First-principles data

## ScCu2Zn in P4/mmm, no. 123
BEEF-vdW results
lowest zone-centre optic mode frequency (negative when imaginary): 127.8 cm⁻¹